Relaxed structures from a DFT study of the N-terminated rock-salt TaN(111) / Si-terminated fluorite CoSi2(111) junction

They can include metastable forms and reference structures, such as a clean host or a free molecule. Learned potentials proposed many of the starting structures, and made any amorphous part.

The stack (Co36N52Si72Ta52), relaxed in r2SCAN under constraints:
212
Lattice="11.2426 0 0 -5.6213 9.7364 0 0 0 35" pbc="T T F"
Ta 1.73 0.499 6.5
Ta 9.945 1.248 6.5
Ta 6.919 1.997 6.5
Ta 3.892 2.746 6.5
Ta 0.865 3.495 6.5
Ta -2.162 4.244 6.5
Ta 6.054 4.993 6.5
Ta 3.027 5.742 6.5
Ta 0 6.491 6.5
Ta -3.027 7.24 6.5
Ta 5.189 7.989 6.5
Ta 2.162 8.738 6.5
Ta -0.865 9.487 6.5
N 6.486 0.25 7.764
N 3.459 0.999 7.764
N 0.432 1.748 7.764
N 8.648 2.497 7.764
N 5.621 3.245 7.764
N 2.594 3.994 7.764
N -0.432 4.743 7.764
N 7.783 5.492 7.764
N 4.756 6.241 7.764
N 1.73 6.99 7.764
N -1.297 7.739 7.764
N -4.324 8.488 7.764
N 3.892 9.237 7.764
Ta 0 0 9.028
Ta 8.216 0.749 9.028
Ta 5.189 1.498 9.028
Ta 2.162 2.247 9.028
Ta -0.865 2.996 9.028
Ta 7.351 3.745 9.028
Ta 4.324 4.494 9.028
Ta 1.297 5.243 9.028
Ta -1.73 5.992 9.028
Ta 6.486 6.741 9.028
Ta 3.459 7.49 9.028
Ta 0.432 8.238 9.028
Ta -2.594 8.987 9.028
N 1.73 0.499 10.292
N 9.945 1.248 10.292
N 6.919 1.997 10.292
N 3.892 2.746 10.292
N 0.865 3.495 10.292
N -2.162 4.244 10.292
N 6.054 4.993 10.292
N 3.027 5.742 10.292
N 0 6.491 10.292
N -3.027 7.24 10.292
N 5.189 7.989 10.292
N 2.162 8.738 10.292
N -0.865 9.487 10.292
Ta 6.486 0.25 11.555
Ta 3.459 0.999 11.555
Ta 0.432 1.748 11.555
Ta 8.648 2.497 11.555
Ta 5.621 3.245 11.555
Ta 2.594 3.994 11.555
Ta -0.432 4.743 11.555
Ta 7.783 5.492 11.555
Ta 4.756 6.241 11.555
Ta 1.73 6.99 11.555
Ta -1.297 7.739 11.555
Ta -4.324 8.488 11.555
Ta 3.892 9.237 11.555
N 0 0 12.819
N 8.216 0.749 12.819
N 5.189 1.498 12.819
N 2.162 2.247 12.819
N -0.865 2.996 12.819
N 7.351 3.745 12.819
N 4.324 4.494 12.819
N 1.297 5.243 12.819
N -1.73 5.992 12.819
N 6.486 6.741 12.819
N 3.459 7.49 12.819
N 0.432 8.238 12.819
N -2.594 8.987 12.819
Ta 0.872 3.567 13.991
Ta 6.022 4.952 14.035
Ta -3.002 7.229 14.038
Ta -0.868 9.448 13.958
Ta 9.93 1.22 14.112
Ta 6.975 1.949 14.099
Ta -2.181 4.287 14.144
Ta 3.752 2.781 14.169
Ta -0.169 6.669 14.211
Ta 5.072 8.008 14.238
Ta 2.423 8.818 14.202
Ta 2.964 5.967 14.276
N 3.462 0.974 14.914
N -4.366 8.271 15.032
Ta 1.594 0.412 15.118
N 6.507 0.19 15.181
N 0.328 1.978 15.226
N 5.614 3.142 15.153
N 2.604 4.186 15.223
N 7.703 5.454 15.232
N 4.772 6.163 15.196
N 1.628 7.049 15.244
N 8.642 2.546 15.276
N -0.519 4.857 15.257
N -1.535 7.967 15.332
N 4.011 9.44 15.562
Co 3.213 1.622 16.688
Si 5.276 2.538 16.836
Si 1.147 9.263 16.846
Si 1.004 2.2 16.92
Si 2.992 3.821 16.942
Si -0.53 5.445 16.976
Si 7.208 5.54 16.972
Si -2.135 8.727 16.959
Si 5.074 8.895 16.967
Si 8.724 2.462 17.078
Co 5.103 6.673 17.184
Co 1.355 6.95 17.255
Co 1.405 0.079 17.62
Co 8.812 0.183 17.641
Co 5.047 0.388 17.877
Co -0.534 3.368 17.925
Co -2.258 6.652 17.907
Co 6.88 3.512 18.031
Si 4.955 4.645 18.169
Si -4.267 7.658 18.325
Si 3.271 7.692 18.341
Si 1.319 4.646 18.351
Si -0.39 7.863 18.437
Si -0.539 1.174 18.513
Si 7.028 1.297 18.524
Si -2.375 4.487 18.542
Si 3.142 1.116 18.741
Si 5.131 6.633 19.777
Si 1.402 6.681 19.835
Si 1.347 0.069 20.005
Si 8.862 0.104 19.959
Si 5.137 0.131 20.108
Si -0.494 3.362 20.13
Si 3.242 3.365 20.086
Si -2.328 6.598 20.118
Si 7.097 3.331 20.207
Co 5.146 4.442 20.461
Co 1.419 4.502 20.636
Co -4.265 7.647 20.672
Co -0.447 7.698 20.737
Co 3.292 7.658 20.654
Co -0.485 1.176 20.762
Co 3.222 1.241 20.845
Co 7.022 1.177 20.812
Co -2.333 4.456 20.839
Si 3.309 5.536 21.532
Si 6.97 5.53 21.541
Si 1.436 8.737 21.54
Si 5.124 8.739 21.537
Si -2.377 8.757 21.548
Si 1.352 2.325 21.571
Si 5.138 2.309 21.563
Si 8.912 2.257 21.576
Si -0.432 5.552 21.556
Si -0.475 1.2 23.069
Si 3.273 1.2 23.069
Si 7.02 1.2 23.069
Si -2.349 4.445 23.069
Si 1.399 4.445 23.069
Si 5.146 4.445 23.069
Si -4.222 7.691 23.069
Si -0.475 7.691 23.069
Si 3.273 7.691 23.069
Co 1.399 2.282 23.842
Co 5.146 2.282 23.842
Co 8.894 2.282 23.842
Co -0.475 5.527 23.842
Co 3.273 5.527 23.842
Co 7.02 5.527 23.842
Co -2.349 8.773 23.842
Co 1.399 8.773 23.842
Co 5.146 8.773 23.842
Si 1.399 0.118 24.616
Si 5.146 0.118 24.616
Si 8.894 0.118 24.616
Si -0.475 3.364 24.616
Si 3.273 3.364 24.616
Si 7.02 3.364 24.616
Si -2.349 6.609 24.616
Si 1.399 6.609 24.616
Si 5.146 6.609 24.616
Si 1.399 2.282 26.145
Si 5.146 2.282 26.145
Si 8.894 2.282 26.145
Si -0.475 5.527 26.145
Si 3.273 5.527 26.145
Si 7.02 5.527 26.145
Si -2.349 8.773 26.145
Si 1.399 8.773 26.145
Si 5.146 8.773 26.145
Co 1.399 0.118 26.918
Co 5.146 0.118 26.918
Co 8.894 0.118 26.918
Co -0.475 3.364 26.918
Co 3.273 3.364 26.918
Co 7.02 3.364 26.918
Co -2.349 6.609 26.918
Co 1.399 6.609 26.918
Co 5.146 6.609 26.918
Si -0.475 1.2 27.692
Si 3.273 1.2 27.692
Si 7.02 1.2 27.692
Si -2.349 4.445 27.692
Si 1.399 4.445 27.692
Si 5.146 4.445 27.692
Si -4.222 7.691 27.692
Si -0.475 7.691 27.692
Si 3.273 7.691 27.692

The stack (Co35N52Si70Ta52), relaxed in r2SCAN under constraints:
209
Lattice="11.2426 0 0 -5.6213 9.7364 0 0 0 35" pbc="T T F"
Ta 1.73 0.499 6.5
Ta 9.945 1.248 6.5
Ta 6.919 1.997 6.5
Ta 3.892 2.746 6.5
Ta 0.865 3.495 6.5
Ta -2.162 4.244 6.5
Ta 6.054 4.993 6.5
Ta 3.027 5.742 6.5
Ta 0 6.491 6.5
Ta -3.027 7.24 6.5
Ta 5.189 7.989 6.5
Ta 2.162 8.738 6.5
Ta -0.865 9.487 6.5
N 6.486 0.25 7.764
N 3.459 0.999 7.764
N 0.432 1.748 7.764
N 8.648 2.497 7.764
N 5.621 3.245 7.764
N 2.594 3.994 7.764
N -0.432 4.743 7.764
N 7.783 5.492 7.764
N 4.756 6.241 7.764
N 1.73 6.99 7.764
N -1.297 7.739 7.764
N -4.324 8.488 7.764
N 3.892 9.237 7.764
Ta 0 0 9.028
Ta 8.216 0.749 9.028
Ta 5.189 1.498 9.028
Ta 2.162 2.247 9.028
Ta -0.865 2.996 9.028
Ta 7.351 3.745 9.028
Ta 4.324 4.494 9.028
Ta 1.297 5.243 9.028
Ta -1.73 5.992 9.028
Ta 6.486 6.741 9.028
Ta 3.459 7.49 9.028
Ta 0.432 8.238 9.028
Ta -2.594 8.987 9.028
N 1.73 0.499 10.292
N 9.945 1.248 10.292
N 6.919 1.997 10.292
N 3.892 2.746 10.292
N 0.865 3.495 10.292
N -2.162 4.244 10.292
N 6.054 4.993 10.292
N 3.027 5.742 10.292
N 0 6.491 10.292
N -3.027 7.24 10.292
N 5.189 7.989 10.292
N 2.162 8.738 10.292
N -0.865 9.487 10.292
Ta 6.486 0.25 11.555
Ta 3.459 0.999 11.555
Ta 0.432 1.748 11.555
Ta 8.648 2.497 11.555
Ta 5.621 3.245 11.555
Ta 2.594 3.994 11.555
Ta -0.432 4.743 11.555
Ta 7.783 5.492 11.555
Ta 4.756 6.241 11.555
Ta 1.73 6.99 11.555
Ta -1.297 7.739 11.555
Ta -4.324 8.488 11.555
Ta 3.892 9.237 11.555
N 0 0 12.819
N 8.216 0.749 12.819
N 5.189 1.498 12.819
N 2.162 2.247 12.819
N -0.865 2.996 12.819
N 7.351 3.745 12.819
N 4.324 4.494 12.819
N 1.297 5.243 12.819
N -1.73 5.992 12.819
N 6.486 6.741 12.819
N 3.459 7.49 12.819
N 0.432 8.238 12.819
N -2.594 8.987 12.819
Ta 9.969 1.238 14.014
Ta 6.982 1.995 14.042
Ta 3.874 2.749 13.977
Ta 0.89 3.568 14.039
Ta 0.011 6.51 14.042
Ta -3.086 7.176 13.981
Ta -2.159 4.225 14.087
Ta 6.02 4.903 14.074
Ta 3.024 5.803 14.094
Ta 1.722 0.388 14.218
Ta 5.119 7.965 14.243
Ta 2.182 8.677 14.209
Ta -0.802 9.504 14.273
N 3.45 1.025 14.939
N 0.522 1.822 15.116
N -1.422 7.718 15.109
N 6.494 0.247 15.208
N 8.718 2.478 15.218
N 5.588 3.092 15.203
N 2.73 4.005 15.221
N -0.441 4.784 15.209
N 7.744 5.434 15.196
N 4.824 6.203 15.183
N 1.687 6.948 15.224
N -4.334 8.458 15.198
N 3.868 9.281 15.235
Si 1.196 1.742 16.769
Si 5.314 2.333 16.829
Si 3.283 4.587 16.822
Si -1.869 8.315 16.758
Si 9.022 2.13 16.94
Si 7.412 5.333 16.935
Si -0.336 5.112 16.951
Co 5.484 0.051 17.065
Co -3.922 9.329 17.083
Co 5.007 6.228 17.163
Co 1.748 6.404 17.164
Co 3.397 9.465 17.159
Co 7.175 3.206 17.747
Si 3.459 0.899 17.919
Co -0.287 2.947 17.86
Co -1.994 6.372 17.877
Si -0.01 7.557 18.021
Si 10.835 0.601 18.062
Si 7.242 0.939 18.145
Si 1.53 4.209 18.225
Si 5.294 4.287 18.215
Si -4.129 7.371 18.16
Si 3.415 7.461 18.253
Si -2.138 4.167 18.354
Si -4.07 9.56 19.53
Si -0.327 9.639 19.52
Si 1.544 6.364 19.635
Si 3.354 9.592 19.638
Si 5.22 6.397 19.656
Si 3.368 3.132 19.768
Si 7.121 3.125 19.924
Si -0.405 3.151 20.019
Si -2.319 6.344 20
Co 3.389 0.963 20.23
Co -0.337 0.927 20.317
Co -0.375 7.46 20.301
Co 7.121 0.928 20.447
Co 5.191 4.224 20.443
Co 1.524 4.214 20.466
Co -4.18 7.475 20.461
Co 3.365 7.468 20.481
Co -2.272 4.197 20.607
Si -2.247 8.581 21.235
Si 1.532 1.994 21.26
Si 5.23 2.013 21.258
Si 9 1.97 21.287
Si -0.338 5.337 21.294
Si 3.367 5.322 21.293
Si 7.046 5.305 21.3
Si 1.47 8.517 21.258
Si 5.226 8.558 21.275
Si -0.375 0.963 22.784
Si 3.373 0.963 22.784
Si 7.12 0.963 22.784
Si -2.248 4.209 22.784
Si 1.499 4.209 22.784
Si 5.247 4.209 22.784
Si -4.122 7.454 22.784
Si -0.375 7.454 22.784
Si 3.373 7.454 22.784
Co 1.499 2.045 23.558
Co 5.247 2.045 23.558
Co 8.994 2.045 23.558
Co -0.375 5.29 23.558
Co 3.373 5.29 23.558
Co 7.12 5.29 23.558
Co -2.248 8.536 23.558
Co 1.499 8.536 23.558
Co 5.247 8.536 23.558
Si -0.375 3.127 24.331
Si 3.373 3.127 24.331
Si 7.12 3.127 24.331
Si -2.248 6.372 24.331
Si 1.499 6.372 24.331
Si 5.247 6.372 24.331
Si -4.122 9.618 24.331
Si -0.375 9.618 24.331
Si 3.373 9.618 24.331
Si 1.499 2.045 25.86
Si 5.247 2.045 25.86
Si 8.994 2.045 25.86
Si -0.375 5.29 25.86
Si 3.373 5.29 25.86
Si 7.12 5.29 25.86
Si -2.248 8.536 25.86
Si 1.499 8.536 25.86
Si 5.247 8.536 25.86
Co -0.375 3.127 26.634
Co 3.373 3.127 26.634
Co 7.12 3.127 26.634
Co -2.248 6.372 26.634
Co 1.499 6.372 26.634
Co 5.247 6.372 26.634
Co -4.122 9.618 26.634
Co -0.375 9.618 26.634
Co 3.373 9.618 26.634
Si -0.375 0.963 27.407
Si 3.373 0.963 27.407
Si 7.12 0.963 27.407
Si -2.248 4.209 27.407
Si 1.499 4.209 27.407
Si 5.247 4.209 27.407
Si -4.122 7.454 27.407
Si -0.375 7.454 27.407
Si 3.373 7.454 27.407

The stack (Co37N52Si74Ta52, net moment 0.7 μB), relaxed in r2SCAN under constraints:
215
Lattice="11.2426 0 0 -5.6213 9.7364 0 0 0 35" pbc="T T F"
Ta 1.73 0.499 6.5
Ta 9.945 1.248 6.5
Ta 6.919 1.997 6.5
Ta 3.892 2.746 6.5
Ta 0.865 3.495 6.5
Ta -2.162 4.244 6.5
Ta 6.054 4.993 6.5
Ta 3.027 5.742 6.5
Ta 0 6.491 6.5
Ta -3.027 7.24 6.5
Ta 5.189 7.989 6.5
Ta 2.162 8.738 6.5
Ta -0.865 9.487 6.5
N 6.486 0.25 7.764
N 3.459 0.999 7.764
N 0.432 1.748 7.764
N 8.648 2.497 7.764
N 5.621 3.245 7.764
N 2.594 3.994 7.764
N -0.432 4.743 7.764
N 7.783 5.492 7.764
N 4.756 6.241 7.764
N 1.73 6.99 7.764
N -1.297 7.739 7.764
N -4.324 8.488 7.764
N 3.892 9.237 7.764
Ta 0 0 9.028
Ta 8.216 0.749 9.028
Ta 5.189 1.498 9.028
Ta 2.162 2.247 9.028
Ta -0.865 2.996 9.028
Ta 7.351 3.745 9.028
Ta 4.324 4.494 9.028
Ta 1.297 5.243 9.028
Ta -1.73 5.992 9.028
Ta 6.486 6.741 9.028
Ta 3.459 7.49 9.028
Ta 0.432 8.238 9.028
Ta -2.594 8.987 9.028
N 1.73 0.499 10.292
N 9.945 1.248 10.292
N 6.919 1.997 10.292
N 3.892 2.746 10.292
N 0.865 3.495 10.292
N -2.162 4.244 10.292
N 6.054 4.993 10.292
N 3.027 5.742 10.292
N 0 6.491 10.292
N -3.027 7.24 10.292
N 5.189 7.989 10.292
N 2.162 8.738 10.292
N -0.865 9.487 10.292
Ta 6.486 0.25 11.555
Ta 3.459 0.999 11.555
Ta 0.432 1.748 11.555
Ta 8.648 2.497 11.555
Ta 5.621 3.245 11.555
Ta 2.594 3.994 11.555
Ta -0.432 4.743 11.555
Ta 7.783 5.492 11.555
Ta 4.756 6.241 11.555
Ta 1.73 6.99 11.555
Ta -1.297 7.739 11.555
Ta -4.324 8.488 11.555
Ta 3.892 9.237 11.555
N 0 0 12.819
N 8.216 0.749 12.819
N 5.189 1.498 12.819
N 2.162 2.247 12.819
N -0.865 2.996 12.819
N 7.351 3.745 12.819
N 4.324 4.494 12.819
N 1.297 5.243 12.819
N -1.73 5.992 12.819
N 6.486 6.741 12.819
N 3.459 7.49 12.819
N 0.432 8.238 12.819
N -2.594 8.987 12.819
Ta 3.88 2.723 13.972
Ta 0.788 3.528 14.031
Ta 3.034 5.746 14.008
Ta 1.68 0.58 14.077
Ta 9.967 1.239 14.093
Ta 6.911 2.021 14.074
Ta -2.239 4.187 14.073
Ta 6.106 4.951 14.13
Ta 0.103 6.502 14.087
Ta -3.081 7.236 14.102
Ta 5.352 8.071 14.123
Ta 2.18 8.623 14.069
Ta -0.823 9.549 14.252
N 3.465 1.051 15.088
N 2.552 3.957 15.09
N 7.772 5.51 15.099
N 6.639 0.19 15.197
N 5.514 3.271 15.226
N -0.556 4.789 15.188
N 4.827 6.289 15.164
N -1.251 7.676 15.172
N 3.916 9.212 15.226
N 0.402 1.851 15.268
N 8.62 2.467 15.266
N 1.792 6.818 15.316
N -4.163 8.632 15.294
Co 4.173 0.504 16.814
Si 2.438 3.777 16.835
Si 4.892 3.029 16.908
Si -1.099 5.011 16.866
Si 5.138 6.401 16.897
Si -1.363 8.056 16.914
Si 3.935 9.137 17.023
Si -3.65 9.185 16.98
Si 0.809 9.686 16.982
Si 0.47 2.241 17.058
Si 8.442 2.398 17.074
Si 2.109 6.33 17.067
Co 8.117 4.514 17.984
Co 4.015 4.903 18.02
Co 2.438 1.678 18.054
Co 6.375 1.929 18.098
Co 0.681 4.712 18.096
Co 5.83 8.206 18.08
Co 10.048 1.277 18.192
Co 2.167 8.244 18.163
Co -1.598 6.543 18.392
Si -3.762 6.776 18.606
Si 8.025 0.583 18.941
Si 4.427 0.829 18.937
Si -1.209 3.504 18.876
Si 6.037 4.02 18.895
Si 0.56 6.892 18.927
Si 0.73 0.515 18.978
Si 4.004 7.07 18.958
Si 2.413 3.656 19.182
Si 8.098 4.724 20.325
Si 2.489 1.537 20.438
Si 6.23 1.662 20.414
Si 0.584 4.773 20.45
Si 4.254 4.866 20.4
Si -1.275 7.987 20.355
Si 6.138 8.037 20.385
Si 9.98 1.504 20.473
Si 2.361 8.118 20.455
Co -3.163 6.905 20.93
Co 4.377 0.407 21.097
Co 0.645 0.443 21.233
Co 8.047 0.522 21.23
Co -1.303 3.689 21.175
Co 6.155 3.806 21.185
Co 0.577 6.944 21.221
Co 4.265 7.003 21.211
Co 2.47 3.684 21.313
Si -3.119 9.054 21.942
Si 0.565 2.62 21.99
Si 4.356 2.59 21.988
Si 8.039 2.691 21.975
Si -1.333 5.871 21.962
Si 2.435 5.877 21.997
Si 6.201 5.951 21.95
Si 0.579 9.112 21.991
Si 4.321 9.154 21.98
Si 0.569 0.474 23.501
Si 4.317 0.474 23.501
Si 8.065 0.474 23.501
Si -1.304 3.719 23.501
Si 2.443 3.719 23.501
Si 6.191 3.719 23.501
Si -3.178 6.965 23.501
Si 0.569 6.965 23.501
Si 4.317 6.965 23.501
Co 0.569 2.638 24.275
Co 4.317 2.638 24.275
Co 8.065 2.638 24.275
Co -1.304 5.883 24.275
Co 2.443 5.883 24.275
Co 6.191 5.883 24.275
Co -3.178 9.129 24.275
Co 0.569 9.129 24.275
Co 4.317 9.129 24.275
Si 2.443 1.556 25.049
Si 6.191 1.556 25.049
Si 9.938 1.556 25.049
Si 0.569 4.801 25.049
Si 4.317 4.801 25.049
Si 8.065 4.801 25.049
Si -1.304 8.047 25.049
Si 2.443 8.047 25.049
Si 6.191 8.047 25.049
Si 0.569 2.638 26.577
Si 4.317 2.638 26.577
Si 8.065 2.638 26.577
Si -1.304 5.883 26.577
Si 2.443 5.883 26.577
Si 6.191 5.883 26.577
Si -3.178 9.129 26.577
Si 0.569 9.129 26.577
Si 4.317 9.129 26.577
Co 2.443 1.556 27.351
Co 6.191 1.556 27.351
Co 9.938 1.556 27.351
Co 0.569 4.801 27.351
Co 4.317 4.801 27.351
Co 8.065 4.801 27.351
Co -1.304 8.047 27.351
Co 2.443 8.047 27.351
Co 6.191 8.047 27.351
Si 0.569 0.474 28.125
Si 4.317 0.474 28.125
Si 8.065 0.474 28.125
Si -1.304 3.719 28.125
Si 2.443 3.719 28.125
Si 6.191 3.719 28.125
Si -3.178 6.965 28.125
Si 0.569 6.965 28.125
Si 4.317 6.965 28.125
